Simulation summary

Formula & Space group & Method & Result \\
\hline
PtLa$_6$Sb$_2$ & P$\bar{6}$2m, #189 & r2SCAN+rVV10 & occupation n_5s per Sb atom 1.5; Sb 5s-band center vs. E$_F$ (occupied states) -9.22 eV; occupation n_5p per Sb atom 3.6; Sb 5p-band center vs. E$_F$ (occupied states) -2.55 eV \\
AlZrHf$_2$N & Cmcm, #63 & DFT (r2SCAN) & occupation n_2p per N atom 4.1; N 2p-band center vs. E$_F$ (occupied states) -5.14 eV \\
ScY$_6$Te$_8$ & Fm$\bar{3}$m, #225 & r2SCAN+rVV10 & occupation n_4d per Y atom 2.2; occupation n_3d per Sc atom 1.8; Sc 3d-band center vs. E$_F$ (occupied states) -2.71 eV; occupation n_5s per Te atom 1.7; Te 5s-band center vs. E$_F$ (occupied states) -12.59 eV; occupation n_5p per Te atom 4.6 \\
La2Pt8Si & Amm2 & DFT (r2SCAN) & occupation n_5d per La atom 2.0; La 5d-band center vs. E$_F$ (occupied states) -3.38 eV; occupation n_4f per La atom 0.2; La 4f-band center vs. E$_F$ (occupied states) -2.34 eV; occupation n_5d per Pt atom 9.0; Pt 5d-band center vs. E$_F$ (occupied states) -3.42 eV \\
Cr$_4$WV$_5$ & P4/mmm, #123 & DFT (r2SCAN) & occupation n_3d per V atom 3.9; V 3d-band center vs. E$_F$ (occupied states) -1.56 eV; occupation n_5d per W atom 5.1; W 5d-band center vs. E$_F$ (occupied states) -2.30 eV; occupation n_3d per Cr atom 5.2; Cr 3d-band center vs. E$_F$ (occupied states) -1.59 eV \\
InIr$_2$La$_5$ & I4/mcm, #140 & DFT (r2SCAN) & occupation n_5d per La atom 2.1; La 5d-band center vs. E$_F$ (occupied states) -1.97 eV; occupation n_4f per La atom 0.2; La 4f-band center vs. E$_F$ (occupied states) -1.72 eV; occupation n_5d per Ir atom 8.0; Ir 5d-band center vs. E$_F$ (occupied states) -2.65 eV \\
Al$_3$InAu$_4$Sr$_2$ & P$\bar{4}$m2, #115 & DFT (r2SCAN) & occupation n_5d per Au atom 9.6; Au 5d-band center vs. E$_F$ (occupied states) -5.19 eV; occupation n_5s per In atom 1.3; In 5s-band center vs. E$_F$ (occupied states) -5.74 eV; occupation n_5p per In atom 2.5; In 5p-band center vs. E$_F$ (occupied states) -2.98 eV \\
Al$_2$RhMg$_3$Y$_3$ & P$\bar{6}$2m, #189 & DFT (r2SCAN) & occupation n_4d per Y atom 2.2; Y 4d-band center vs. E$_F$ (occupied states) -1.44 eV; occupation n_4d per Rh atom 8.8; Rh 4d-band center vs. E$_F$ (occupied states) -1.95 eV; occupation n_3p per Al atom 2.9; Al 3p-band center vs. E$_F$ (occupied states) -1.41 eV \\
Au$_5$Ba$_6$As & Immm, #71 & DFT (r2SCAN) & occupation n_4p per As atom 4.9; As 4p-band center vs. E$_F$ (occupied states) -1.79 eV \\
InZnDy & P6$_3$/mmc, #194 & DFT (r2SCAN) & occupation n_5d per Dy atom 2.3; Dy 5d-band center vs. E$_F$ (occupied states) -1.99 eV; occupation n_3d per Zn atom 9.9; Zn 3d-band center vs. E$_F$ (occupied states) -7.42 eV; occupation n_5s per In atom 1.3; In 5s-band center vs. E$_F$ (occupied states) -6.03 eV \\
In$_5$PdLa & P4/mmm, #123 & DFT (r2SCAN) & occupation n_5s per In atom 1.1; In 5s-band center vs. E$_F$ (occupied states) -5.55 eV; occupation n_5p per In atom 1.8; In 5p-band center vs. E$_F$ (occupied states) -3.04 eV \\
IrCa$_2$ & C2/m, #12 & DFT (r2SCAN) & occupation n_5d per Ir atom 8.7; Ir 5d-band center vs. E$_F$ (occupied states) -1.95 eV \\
high-pressure rhombohedral KClO$_3$ & - & DFT (r2SCAN) & occupation n_3p per K atom 6.0; potassium 3p band centre (filled states only, valence band top at zero) -11.39 eV; occupation n_3p per Cl atom 2.4; chlorine 3p band centre (filled states only, valence band top at zero) -6.79 eV; occupation n_2p per O atom 4.8; oxygen 2p band centre (filled states only, valence band top at zero) -2.79 eV \\
EuCeN$_2$ & R$\bar{3}$m, #166 & DFT (r2SCAN) & occupation n_5d per Ce atom 1.6; Ce 5d-band center vs. E$_F$ (occupied states) -2.83 eV; occupation n_4f per Ce atom 0.9; Ce 4f-band center vs. E$_F$ (occupied states) -1.71 eV; occupation n_5d per Eu atom 1.1; Eu 5d-band center vs. E$_F$ (occupied states) -2.43 eV \\
BiCs$_4$SbCl$_{12}$ & I4$_1$/amd, #141 & r2SCAN+rVV10 & occupation n_5p per Cs atom 6.0; cesium 5p band centre (filled states only, valence band top at zero) -7.00 eV; occupation n_6s per Bi atom 2.0; bismuth 6s band centre (filled states only, valence band top at zero) -8.90 eV; occupation n_6p per Bi atom 1.9; occupation n_5s per Sb atom 0.9 \\
ThCe$_2$Ba$_3$As$_6$ & C2/m, #12 & r2SCAN+rVV10 & occupation n_5f per Th atom 0.5; thorium 5f band centre (filled states only, valence band top at zero) -0.68 eV; occupation n_4s per As atom 1.6; arsenic 4s band centre (filled states only, valence band top at zero) -9.13 eV; occupation n_4p per As atom 4.1; arsenic 4p band centre (filled states only, valence band top at zero) -1.15 eV \\